First-principles data

At the HSE06+D3(BJ) level, Sc substituting for Hf (4-fold site) in HfZrS3Te (P2/m) (1 in 4) shows a substitution energy E_sub of -0.28 eV.
At the PBEsol level, Vac(Co)⁰ in a sheet of CoITe (36-atom simulation cell) (remark: doubtful) shows a valence band maximum below the vacuum level of 4.69 eV.
According to r²SCAN, the (11-20) surface of In3Ga2P4Sb (R3m) (4.1 Å film) has a valence band maximum below the vacuum level of 5.59 eV.
According to r²SCAN, In₂Ni₆SbSn (#187) has a cell length a of 4.152 angstrom and a lattice constant c of 10.30 angstrom.
According to SOGGA, Se(S) in cubic S₂Ti (#227) (x_Se = 12.5%) (remark: doubtful: the k-points may have missed a band edge, or a crossing of bands) has a calculated energy gap between occupied and unoccupied states of 0.058 eV.
According to PBEsol, Vac(Y)⁰ in GaSrY (#129) (24-atom host supercell, chemical potentials taken from the elemental phases) has an E_f of 2.02 eV.
At the PBEsol level, AlGaS₂Se₂Zn (#16) shows a formation energy of -0.78 eV per atom.
At the BLYP level, the (11-20) surface of V2GaC (R-3m) (7.3 Å film) shows a work function of 3.28 eV.
According to PBEsol, the (100) surface plane of CaCuGa₂Pt (#129) (t_film = 8.5 Å) has a work function of 4.01 eV.
At the HSE06 level, TaWCr2 (Fm-3m) shows a calculated band gap Eg of 0.00 eV.
At the PBEsol level, Zr substituting for Ta in alpha-Ta2C (P-3m1) (1 in 18) shows a D(E) averaged from about 0.4 eV below to about 0.4 eV above EF of 0.354 states/eV per atom.
According to PBEsol+DMFT, Co₈Ru (#139) has a largest screened d-shell local moment in the paramagnetic phase of 0.550 μ_B, a maximum instantaneous local moment of a d shell of 1.573 μ_B and a QP mass enhancement of 1.905.
At the r²SCAN level, Vac(C)⁰ in CSi₅ (#10) (C-rich case, periodic cell with 24 atoms) shows an E_f of 0.40 eV.
At the PBEsol level, AgCu₃Pd₆Sr₂ (#187) shows a cell volume per atom of 17.6 Å^3/atom.
At the r²SCAN level, the (100) surface of SrIrBN (P4/nmm) (16.9 Å film) shows a ⟨dNN⟩ of 1.906 angstrom, a geometric slab thickness excluding atomic radii of 15.07 angstrom and a separation of the closest pair of atoms of 1.343 angstrom.
At the r²SCAN level, MgNi₂Zr (#38) shows a cell length a of 3.920 angstrom, a lattice constant b of 3.408 angstrom, a lattice constant c of 9.479 angstrom, a volumetric mass density of 6.107 g/cm^3, a ⟨dNN⟩ of 2.530 angstrom and a separation of the closest pair of atoms of 2.400 angstrom.